First-principles data

Formula	Symmetry	System	Functional	Result
Ga5Fe(101) surface	I4/mcm	outermost layer a half-occupied layer of Ga, subsurface Ga	r2SCAN	γ_surf 0.99 J/m²
InRb6P3S14	C2/c	Cl replacing S, at (0.07, 0.05, 0.35), Wyckoff 8f, defect E_form minimized over allowed chemical potentials	r²SCAN+rVV10 with HSE06 band edges	formation energy at the VBM for charge state +1 -0.06 eV; formation energy at the VBM for charge state 0 1.53 eV; formation energy at the VBM for charge state -1 3.25 eV